Simulation summary

## tetragonal ScIn in P4/mmm, no. 123
DFT-r2SCAN results
worst-axis ρ0λ: 18.9 ×10⁻¹⁶ Ω m²

## MoCrC in P21/c
DFT-r2SCAN results
average volume of molybdenum atoms by Bader partitioning: 14.2 Å3
average volume of chromium atoms by Bader partitioning: 10.5 Å3
average volume of carbon atoms by Bader partitioning: 9.9 Å3

## monoclinic FrAuSiS3 in C2/m, no. 12
r²SCAN+rVV10 results
E_form: -0.9 eV atom⁻¹

## monoclinic Ba2Cu in C2/m, no. 12
DFT-r2SCAN results
plasma frequency ωp: 2.26 eV
root mean square (RMS) electron velocity on the Fermi surface: 3.05 ×10⁵ m/s
ρλ: 31.2 ×10⁻¹⁶ Ω m²
minimum plasma energy ħω_p: 2.07 eV
plasma frequency along the direction where it is highest: 2.51 eV
resistivity–mean free path product along the best axis: 25.8 ×10⁻¹⁶ Ω m²

## Pd8Sn2Se in C2/m
DFT-r2SCAN results
DOS(EF): 0.39 per eV per atom

## orthorhombic La12AlSi5 in Immm, no. 71
DFT-r2SCAN results
worst-axis ρ0λ: 56.4 ×10⁻¹⁶ Ω m²

## monoclinic Mg(NO3)3 in Cc, no. 9
DFT-r2SCAN results
nearest-neighbour bond length d(N–O): 1.22 Å
nearest-neighbour bond length d(Mg–O): 2.06 Å

## CsNi(CN)2Br in I4/mmm
DFT-r2SCAN results
electron occupation of the 2p subshell per nitrogen atom: 3.7
occupied N 2p band center relative to the valence band maximum: -4.56 eV
electron occupation of the 4p subshell per bromine atom: 5.7
occupied Br 4p band center relative to the valence band maximum: -1.71 eV

## triclinic Li6CuB4O10 in P-1, no. 2
DFT-r2SCAN results
magnetic moment at the Cu site: 0.69 μ_B

## orthorhombic CaAgTaS4 in Cmcm, no. 63
r²SCAN+rVV10 results
electron DOS mass mde: 3.1 mₑ
Nc at 300 K: 1.4e+20 per cm³
energy separation between the two lowest conduction bands: 0.02 eV
mh*: 1.4 mₑ
DOS effective mass m*_DOS (holes): 1.4 mₑ
effective density of states in the valence band at 300 K: 4e+19 per cm³

## monoclinic AgCuF3 in C2/c, no. 15
DFT-HSE06 results
calculated band gap: 3.9 eV

## tetragonal ScTiAu4 in P4/mmm, no. 123
DFT-r2SCAN results
normalized volume derivative of the magnetic moment, (V/M)(dM/dV): 2.51
inverse volume compressibility: 146 GPa

## Ca6Bi2NS in Fm-3m
r²SCAN+rVV10 results
average net Bader charge per Ca atom: 1.35 e
average net Bader charge per Bi atom: -2.20 e
average net Bader charge per N atom: -2.07 e
average net Bader charge per S atom: -1.62 e

## monoclinic CsNpO4 in P21/c, no. 14
DFT-r2SCAN results
nearest-neighbour bond length d(Np–O): 1.82 Å
nearest-neighbour bond length d(Cs–O): 3.03 Å

## triclinic Cu(NO3)2 in P-1, no. 2
DFT-HSE06 results
largest magnitude of the magnetisation integrated over one Cu-centred atomic sphere: 0.77 μ_B

## monoclinic Li6NBr3 in P21/c, no. 14
DFT-r2SCAN results
energy above hull (E_hull): 17 meV/atom
energy of cohesion: 3.05 eV atom⁻¹
mass per unit volume: 2.77 g/cc

## Sc3RuGa2 in P4/mmm
DFT-r2SCAN results
average net Bader charge per Sc atom: 1.45 e
average net Bader charge per Ru atom: -1.76 e
average net Bader charge per Ga atom: -1.30 e

## hexagonal CaRh3SnSi in P-6m2, no. 187
DFT-r2SCAN results
density of states at the Fermi energy including spin-orbit interaction: 0.31 per eV per atom

## monoclinic Co3Ni7 in C2/m, no. 12
DFT-r2SCAN results
electron occupation of the 3d subshell per cobalt atom: 7.7
normalized first moment of the occupied Co 3d projected density of states about EF: -3.05 eV
electron occupation of the 3d subshell per nickel atom: 8.8
normalized first moment of the occupied Ni 3d projected density of states about EF: -2.47 eV

## orthorhombic SrCoNi in Imma, no. 74
DFT-r2SCAN results
DOS(EF): 0.55 per eV per atom

## trigonal NbV2Se2S4 in P3m1, no. 156
r²SCAN+rVV10 results
nearest-neighbour bond length d(V–S): 2.39 Å
nearest-neighbour bond length d(Nb–Se): 2.57 Å

## tetragonal Sc3NiZn2 in P4/mmm, no. 123
DFT-r2SCAN results
bulk modulus B: 92 GPa

## tetragonal PtAg5Au4 in P4/mmm, no. 123
DFT-r2SCAN results
Im ε_inter at ħω = 3 eV: 7.0
Im ε_inter at ħω = 5 eV: 4.6

## Ba2P6O17 in P21
DFT-r2SCAN results
46 component of the elastic stiffness tensor in Voigt notation: 0.1 GPa